DFT results

When YAgTe2 (No. 113) (gap: G0W0, wavelength: 589, thickness: 500) is calculated with r²SCAN with spin-orbit coupling, by independent particles and with the shift to G0W0's gap, the polarization anisotropy of the absorption onset with spin-orbit coupling is 0.40 eV, the α at 589 nm with spin–orbit interaction is 1.87 per μm, the maximum theoretical photovoltaic efficiency of a 500 nm thick absorber layer including spin-orbit coupling is 22.2 % and the ε∞ (IPA+SOC) is 8.77.
We ran r²SCAN with spin-orbit coupling, by independent particles and with the shift to G0W0's gap on K2NaAs (No. 194) (gap: G0W0, wavelength: 589, thickness: 500) and found that its polarization anisotropy of the absorption onset with spin-orbit coupling is 0.23 eV, its α at 589 nm with spin–orbit interaction is 8.89 per μm, its maximum theoretical photovoltaic efficiency of a 500 nm thick absorber layer including spin-orbit coupling is 26.0 % and its ε∞ (IPA+SOC) is 5.92.
We ran r²SCAN with spin-orbit coupling, by independent particles and with the shift to HSE06's gap on hexagonal molybdenum ditelluride (gap: HSE06, wavelength: 589, thickness: 500) and found that its polarization anisotropy of the absorption onset with spin-orbit coupling is 0.26 eV, its α at 589 nm with spin–orbit interaction is 33.31 per μm, its maximum theoretical photovoltaic efficiency of a 500 nm thick absorber layer including spin-orbit coupling is 25.3 % and its ε∞ (IPA+SOC) is 15.53.
When KCaSiO3(OH) (No. 4) (gap: HSE06, wavelength: 589, thickness: 500) is calculated with r²SCAN with spin-orbit coupling, by independent particles and with the shift to HSE06's gap, the polarization anisotropy of the absorption onset with spin-orbit coupling is 0.15 eV, the α at 589 nm with spin–orbit interaction is 0 per μm, the maximum theoretical photovoltaic efficiency of a 500 nm thick absorber layer including spin-orbit coupling is 0.0 %, the ε∞ (IPA+SOC) is 2.61 and the Abbe number with SOC is 66.4.